Relaxed structures from a DFT study of interstitial Li at the As core of the 30° Shockley partial in BAs (F-43m)

They can include metastable forms and reference structures, such as a clean host or a free molecule. Learned potentials proposed many of the starting structures, and made any amorphous part.

The defect in the dipole's cell (As288B288Li, charge +3), relaxed in r2SCAN:
577
Lattice="18.0959 -16.6167 0.8433 17.1672 16.6167 -0.6945 0 0 13.5337" pbc="T T T"
As 10.552 7.953 -0.267
As 22.316 7.934 -0.151
B 12.527 8.636 -0.17
B 24.257 8.632 -0.215
B 14.579 3.107 -0.054
As 14.526 5.181 -0.114
As 20.397 5.177 -0.095
B 16.482 5.866 -0.093
B 22.337 5.872 -0.14
As 16.462 7.94 -0.108
B 18.418 8.623 -0.104
As 12.544 10.721 -0.15
As 18.422 10.696 -0.082
B 14.52 11.398 -0.09
B 20.374 11.38 -0.102
As 18.509 2.415 -0.019
B 20.446 3.108 -0.046
As 14.571 13.476 -0.02
As 20.398 13.452 -0.046
B 16.544 14.168 0.001
As 10.905 -0.39 0.149
As 16.664 -0.351 0.09
B 12.798 0.335 0.08
B 18.595 0.342 0.07
B 22.658 -2.408 0.226
B 10.938 -2.475 0.256
As 24.711 -5.851 0.38
B 9.051 -5.313 0.396
As 9.055 -3.295 0.385
As 26.688 -3.019 0.421
As 7.087 -5.943 0.493
B 26.683 -5.131 0.472
B 5.172 -2.48 0.6
As 5.217 -0.377 0.723
B 28.707 -2.376 0.771
B 3.338 0.356 0.822
As 34.775 -0.354 0.968
B 32.857 0.354 1.018
As 3.535 2.439 1.003
B 5.532 3.124 1.052
As 28.854 -0.298 1.156
As 5.589 5.203 1.153
B 29.116 3.182 1.296
As 29.141 5.231 1.326
B 7.576 5.86 1.319
B 25.254 5.909 1.443
As 25.239 7.956 1.449
B 9.566 8.663 1.391
As 9.646 2.372 1.493
As 27.183 2.518 1.488
As 11.563 5.175 1.496
As 23.322 5.191 1.539
As 13.515 7.948 1.538
As 21.436 2.42 1.646
B 11.611 3.094 1.568
B 23.363 3.125 1.582
As 17.469 5.177 1.609
B 13.529 5.867 1.558
B 19.417 5.863 1.597
As 19.394 7.932 1.584
B 15.48 8.63 1.579
B 21.341 8.617 1.553
As 15.492 10.708 1.604
As 21.337 10.679 1.571
B 17.455 11.393 1.62
As 8.079 -0.607 1.662
B 21.535 0.348 1.73
As 15.577 2.415 1.662
B 17.521 3.105 1.66
As 17.497 13.469 1.684
B 19.455 14.162 1.672
B 17.748 -13.472 1.843
As 13.749 -0.361 1.803
As 19.601 -0.348 1.763
As 25.4 -0.298 1.752
B 9.89 0.306 1.806
B 15.679 0.343 1.773
As 15.792 -14.172 1.858
As 17.798 -11.399 1.91
B 19.759 -10.709 1.925
B 15.867 -7.945 1.948
As 15.852 -5.875 1.936
B 17.799 -5.184 1.925
As 11.915 -3.146 1.95
As 17.753 -3.112 1.875
B 13.839 -2.433 1.888
B 19.699 -2.421 1.873
B 13.916 -10.7 1.959
As 13.921 -8.636 1.979
As 19.779 -8.633 1.952
B 21.743 -7.947 1.994
As 21.738 -5.868 1.976
B 11.945 -5.214 1.992
B 23.701 -5.173 2.038
As 23.669 -3.093 1.967
B 25.621 -2.36 2.023
As 25.693 -8.655 2.14
B 10.023 -7.985 2.077
As 10.015 -5.935 2.083
B 8.064 -2.594 2.067
As 27.677 -5.853 2.207
B 6.114 -5.263 2.209
As 6.122 -3.213 2.244
B 27.168 0.567 2.176
B 29.663 -5.194 2.373
As 29.707 -3.112 2.45
B 6.33 0.31 2.388
B 31.708 -2.44 2.521
As 2.383 -0.36 2.497
B 0.465 0.353 2.547
As 31.904 -0.355 2.693
B 30.024 0.348 2.78
As 6.514 2.423 2.752
As 30.082 2.451 2.932
B 28.17 5.918 3.037
B 8.578 3.06 3.089
B 26.211 3.282 3.14
As 8.576 5.158 3.062
As 26.209 5.286 3.132
As 10.553 7.957 3.118
B 10.557 5.858 3.153
B 22.344 5.871 3.243
As 22.32 7.934 3.232
B 12.527 8.639 3.216
B 24.266 8.623 3.169
As 12.542 10.726 3.237
As 12.627 2.407 3.305
As 24.327 2.455 3.279
B 14.579 3.106 3.33
B 20.453 3.106 3.336
As 14.525 5.181 3.27
As 20.402 5.177 3.288
B 16.482 5.866 3.291
As 16.463 7.941 3.275
B 18.419 8.625 3.279
As 18.426 10.699 3.301
B 14.518 11.4 3.297
B 20.38 11.383 3.281
As 20.414 13.457 3.335
B 18.616 0.343 3.448
B 24.365 0.366 3.391
As 18.516 2.415 3.363
As 14.565 13.478 3.371
B 16.537 14.169 3.391
As 18.7 -14.173 3.526
B 20.674 -13.472 3.548
As 16.681 -0.349 3.469
As 22.479 -0.338 3.46
B 12.748 0.339 3.483
B 14.848 -13.465 3.573
As 14.882 -11.395 3.632
As 20.73 -11.398 3.618
B 16.831 -10.706 3.611
As 16.843 -8.633 3.636
B 18.797 -7.945 3.639
As 18.785 -5.872 3.627
B 14.87 -5.191 3.628
B 20.74 -5.184 3.648
As 14.828 -3.121 3.582
As 20.695 -3.111 3.59
B 10.926 -2.467 3.646
B 16.764 -2.423 3.555
B 22.644 -2.408 3.613
As 10.823 -0.402 3.559
B 22.705 -10.718 3.68
As 11.005 -8.653 3.746
As 22.732 -8.634 3.701
B 12.945 -7.953 3.682
As 12.932 -5.89 3.672
Li 8.207 0.782 3.715
B 24.706 -7.949 3.799
As 24.713 -5.853 3.763
B 9.026 -5.243 3.788
As 9.013 -3.174 3.785
As 26.703 -3.033 3.798
As 7.086 -5.937 3.879
B 26.689 -5.138 3.853
B 5.205 -2.486 3.983
B 27.228 0.562 4.003
B 28.735 -2.393 4.133
As 5.333 -0.399 4.095
B 3.409 0.349 4.179
As 34.75 -0.354 4.376
As 28.988 -0.322 4.419
B 32.826 0.353 4.43
As 3.551 2.435 4.384
B 5.543 3.12 4.462
As 5.594 5.201 4.538
B 29.135 3.189 4.645
As 27.214 2.51 4.72
As 29.147 5.235 4.699
B 7.579 5.861 4.708
B 9.565 8.664 4.777
As 9.664 2.399 4.938
As 11.565 5.179 4.884
As 23.319 5.193 4.932
B 13.531 5.868 4.943
B 25.252 5.911 4.855
As 13.516 7.948 4.922
As 25.238 7.958 4.852
B 21.341 8.616 4.936
As 25.526 -0.283 5.013
As 15.581 2.416 5.044
As 21.431 2.42 5.039
B 11.631 3.098 4.958
B 17.524 3.106 5.042
B 23.357 3.127 4.974
As 17.47 5.177 4.991
B 19.417 5.863 4.979
As 19.394 7.932 4.966
B 15.482 8.629 4.962
As 15.495 10.706 4.986
As 21.336 10.679 4.957
B 17.458 11.392 5.002
B 15.691 0.343 5.142
B 21.515 0.347 5.139
As 17.502 13.468 5.063
B 19.462 14.162 5.05
As 15.786 -14.172 5.249
B 17.744 -13.471 5.234
As 13.767 -0.36 5.171
As 19.59 -0.348 5.165
As 17.796 -11.398 5.295
B 13.919 -10.697 5.339
B 19.757 -10.707 5.311
As 19.779 -8.631 5.336
B 15.868 -7.944 5.332
As 15.852 -5.875 5.321
B 17.798 -5.184 5.31
As 11.919 -3.148 5.329
As 17.751 -3.112 5.261
As 23.682 -3.081 5.345
B 13.843 -2.433 5.266
B 19.696 -2.421 5.26
B 9.816 0.3 5.277
As 13.923 -8.634 5.362
B 21.745 -7.944 5.378
As 10.017 -5.936 5.448
As 21.742 -5.864 5.359
B 11.948 -5.216 5.37
B 23.708 -5.166 5.419
B 25.647 -2.347 5.386
As 25.694 -8.655 5.525
B 10.024 -7.985 5.45
B 8.045 -2.574 5.548
As 27.674 -5.851 5.594
B 6.112 -5.264 5.598
As 6.114 -3.215 5.648
B 29.657 -5.188 5.763
As 29.694 -3.102 5.845
B 6.242 0.338 5.847
B 31.689 -2.433 5.912
As 2.415 -0.36 5.859
B 0.496 0.354 5.912
As 8.038 -0.581 5.964
As 31.808 -0.341 6.108
B 29.856 0.381 6.202
As 6.528 2.408 6.164
As 30.033 2.463 6.322
B 28.176 5.906 6.418
B 8.566 3.051 6.505
B 26.272 3.114 6.511
As 8.572 5.155 6.452
As 26.243 5.196 6.509
B 10.554 5.859 6.54
As 10.553 7.956 6.501
B 22.337 5.873 6.627
As 22.316 7.935 6.617
B 12.528 8.638 6.598
B 24.258 8.633 6.553
As 12.545 10.722 6.617
B 24.514 0.377 6.739
As 12.64 2.408 6.696
As 18.51 2.415 6.748
As 24.35 2.437 6.654
B 14.586 3.109 6.715
B 20.446 3.109 6.721
As 14.529 5.183 6.655
As 20.398 5.178 6.672
B 16.484 5.867 6.674
As 16.463 7.941 6.659
B 18.419 8.624 6.663
As 18.423 10.697 6.686
B 14.521 11.399 6.676
B 20.376 11.381 6.666
As 14.571 13.476 6.747
As 20.4 13.454 6.722
As 22.559 -0.338 6.821
B 12.804 0.336 6.848
B 18.595 0.342 6.836
B 16.545 14.169 6.768
As 18.711 -14.173 6.906
B 20.681 -13.474 6.929
B 16.759 -2.423 6.94
As 10.914 -0.392 6.938
As 16.664 -0.35 6.857
B 14.824 -13.472 6.961
As 14.873 -11.398 7.017
As 20.734 -11.4 7
B 16.826 -10.708 6.995
As 16.842 -8.634 7.019
B 18.797 -7.945 7.023
As 18.787 -5.87 7.01
B 14.866 -5.191 7.012
B 20.744 -5.181 7.031
As 14.823 -3.12 6.966
As 20.703 -3.106 6.972
B 10.94 -2.478 7.026
B 22.658 -2.408 6.993
B 22.708 -10.72 7.065
As 10.999 -8.654 7.128
As 22.733 -8.635 7.085
B 12.943 -7.956 7.065
As 12.926 -5.891 7.057
As 24.711 -5.851 7.148
B 24.706 -7.948 7.183
B 9.051 -5.309 7.169
B 26.683 -5.131 7.239
As 9.055 -3.291 7.167
As 26.688 -3.019 7.188
As 7.088 -5.941 7.263
B 5.175 -2.475 7.37
B 28.707 -2.376 7.537
As 5.228 -0.372 7.505
B 3.344 0.356 7.591
As 34.775 -0.354 7.734
B 32.857 0.354 7.784
As 3.544 2.439 7.774
As 28.854 -0.298 7.923
B 5.547 3.118 7.852
As 5.593 5.198 7.925
B 29.116 3.182 8.062
As 29.141 5.231 8.092
B 7.577 5.864 8.093
B 25.254 5.908 8.209
As 25.239 7.956 8.216
B 9.565 8.664 8.159
As 9.65 2.371 8.279
As 27.183 2.518 8.254
B 11.611 3.097 8.337
B 23.363 3.125 8.349
As 11.565 5.176 8.265
As 23.322 5.191 8.306
B 13.53 5.869 8.326
As 13.516 7.949 8.306
B 15.481 8.631 8.346
B 21.342 8.618 8.32
As 21.339 10.682 8.339
As 15.578 2.415 8.432
As 21.436 2.42 8.413
B 17.522 3.105 8.428
As 17.47 5.177 8.376
B 19.417 5.864 8.364
As 19.394 7.933 8.351
As 15.493 10.708 8.371
B 17.455 11.393 8.386
B 19.454 14.163 8.439
As 19.601 -0.348 8.53
As 25.399 -0.298 8.518
B 15.681 0.343 8.54
B 21.535 0.348 8.497
As 17.496 13.469 8.45
As 15.792 -14.172 8.624
B 17.747 -13.472 8.611
As 17.753 -3.112 8.642
B 19.699 -2.421 8.639
As 8.096 -0.566 8.556
As 13.752 -0.361 8.574
B 9.904 0.318 8.586
As 17.798 -11.398 8.677
B 13.916 -10.7 8.726
B 19.759 -10.709 8.693
As 13.921 -8.636 8.746
As 19.779 -8.633 8.719
B 15.867 -7.945 8.715
As 15.852 -5.875 8.703
As 21.738 -5.868 8.743
B 17.799 -5.184 8.692
As 11.917 -3.147 8.72
As 23.668 -3.093 8.734
B 13.841 -2.433 8.655
B 10.024 -7.987 8.844
B 21.743 -7.947 8.762
B 11.947 -5.215 8.759
B 23.701 -5.172 8.805
B 8.067 -2.577 8.847
B 25.621 -2.36 8.79
As 25.693 -8.654 8.909
As 10.017 -5.938 8.851
B 27.168 0.567 8.943
As 27.677 -5.853 8.974
B 6.116 -5.258 8.977
As 6.126 -3.205 9.014
B 29.663 -5.193 9.14
As 29.707 -3.112 9.217
B 6.344 0.323 9.179
B 31.708 -2.44 9.287
As 2.383 -0.359 9.263
B 0.465 0.353 9.313
As 31.904 -0.355 9.46
B 30.024 0.348 9.546
As 6.553 2.391 9.535
As 30.082 2.451 9.699
As 8.577 5.145 9.828
B 28.171 5.917 9.803
B 8.574 3.036 9.867
B 26.211 3.282 9.906
As 26.209 5.286 9.899
B 10.553 5.857 9.921
As 10.552 7.956 9.885
B 24.266 8.622 9.936
As 24.327 2.454 10.045
As 14.524 5.18 10.038
B 22.344 5.871 10.01
As 16.462 7.94 10.042
As 22.32 7.934 9.999
B 12.526 8.639 9.983
B 18.418 8.625 10.046
As 12.542 10.726 10.004
B 20.379 11.384 10.048
As 12.622 2.405 10.076
As 18.516 2.415 10.131
B 14.575 3.105 10.099
B 20.453 3.106 10.103
As 20.402 5.176 10.055
B 16.481 5.865 10.058
As 18.425 10.698 10.068
B 14.517 11.4 10.064
As 14.564 13.478 10.138
As 20.412 13.457 10.101
As 16.681 -0.35 10.237
As 22.479 -0.338 10.227
B 18.616 0.342 10.215
B 24.365 0.366 10.158
B 16.537 14.169 10.157
As 18.701 -14.173 10.293
B 14.848 -13.465 10.34
B 20.675 -13.473 10.315
As 14.829 -3.121 10.349
B 16.765 -2.423 10.322
As 10.818 -0.395 10.327
B 12.746 0.335 10.251
As 14.882 -11.395 10.399
As 20.731 -11.399 10.385
B 16.83 -10.706 10.378
B 22.707 -10.719 10.447
As 16.843 -8.633 10.403
B 12.946 -7.954 10.448
B 18.797 -7.945 10.406
As 12.932 -5.891 10.439
As 18.785 -5.871 10.393
B 14.871 -5.191 10.395
B 20.74 -5.184 10.415
As 20.695 -3.111 10.357
B 10.927 -2.461 10.411
B 22.644 -2.408 10.38
As 11.006 -8.655 10.512
As 22.732 -8.635 10.469
As 24.713 -5.852 10.53
B 24.705 -7.948 10.566
As 7.087 -5.938 10.646
B 9.028 -5.248 10.554
B 26.689 -5.137 10.62
As 9.018 -3.183 10.552
As 26.703 -3.033 10.565
B 5.2 -2.48 10.749
B 27.228 0.562 10.77
B 28.735 -2.393 10.9
As 5.33 -0.392 10.859
B 3.407 0.347 10.944
As 34.75 -0.354 11.142
As 3.555 2.433 11.147
As 28.988 -0.322 11.186
B 32.825 0.353 11.197
B 5.551 3.112 11.216
As 5.596 5.194 11.302
B 29.135 3.189 11.413
As 27.214 2.51 11.487
As 29.147 5.235 11.466
B 7.579 5.859 11.47
B 9.564 8.664 11.543
As 11.558 5.169 11.648
B 25.252 5.91 11.622
As 25.239 7.957 11.618
As 9.622 2.361 11.657
B 11.595 3.086 11.719
B 23.357 3.127 11.741
As 23.319 5.193 11.698
B 13.525 5.864 11.709
B 19.417 5.863 11.746
As 13.514 7.945 11.688
As 19.393 7.932 11.733
B 15.48 8.628 11.729
B 21.34 8.616 11.703
As 21.335 10.678 11.723
As 25.526 -0.283 11.78
As 15.579 2.415 11.811
As 21.432 2.42 11.806
B 17.522 3.105 11.809
As 17.47 5.177 11.758
As 15.494 10.705 11.753
B 17.457 11.391 11.768
As 17.501 13.467 11.83
B 19.459 14.161 11.816
As 13.766 -0.36 11.937
As 19.59 -0.348 11.933
B 15.69 0.343 11.91
B 21.516 0.347 11.906
As 15.785 -14.172 12.016
B 17.743 -13.471 11.999
As 17.752 -3.112 12.028
B 13.844 -2.433 12.033
B 19.696 -2.421 12.027
B 9.8 0.306 12.009
As 17.795 -11.398 12.061
B 13.919 -10.697 12.106
B 19.757 -10.707 12.076
As 13.923 -8.634 12.129
As 19.779 -8.631 12.102
B 15.868 -7.944 12.099
B 21.744 -7.944 12.144
As 15.852 -5.875 12.088
As 21.742 -5.863 12.125
B 11.948 -5.215 12.136
B 17.798 -5.184 12.077
As 11.919 -3.147 12.093
As 23.682 -3.081 12.112
B 10.025 -7.989 12.216
As 10.018 -5.941 12.213
B 23.708 -5.165 12.186
B 25.647 -2.347 12.153
As 25.694 -8.657 12.29
B 8.041 -2.574 12.301
As 27.674 -5.851 12.361
B 6.11 -5.265 12.363
As 6.112 -3.216 12.41
B 29.656 -5.188 12.53
As 29.694 -3.102 12.612
As 8.031 -0.565 12.62
As 2.411 -0.361 12.623
B 6.23 0.337 12.605
B 31.689 -2.433 12.679
B 0.494 0.354 12.679
As 31.808 -0.341 12.875
As 6.526 2.4 12.918
B 29.856 0.38 12.969
As 30.033 2.463 13.089
B 8.559 3.04 13.244
As 8.571 5.146 13.21
B 28.176 5.906 13.185
B 26.273 3.113 13.278
As 26.243 5.196 13.276
B 10.551 5.855 13.303
As 24.35 2.437 13.421
B 24.514 0.377 13.506
As 12.629 2.406 13.453
As 22.56 -0.338 13.588
As 18.709 -14.173 13.671
B 14.824 -13.472 13.728
B 20.679 -13.474 13.689
As 14.823 -3.12 13.733
As 20.703 -3.106 13.739
B 16.759 -2.423 13.707
As 14.873 -11.398 13.784
As 20.733 -11.4 13.765
B 16.826 -10.709 13.762
B 22.708 -10.719 13.824
As 16.842 -8.634 13.786
As 22.732 -8.635 13.85
B 12.942 -7.956 13.832
B 18.797 -7.945 13.79
As 12.926 -5.891 13.823
As 18.787 -5.87 13.777
B 14.866 -5.191 13.779
B 20.744 -5.181 13.798
As 10.999 -8.654 13.896
B 24.705 -7.949 13.948
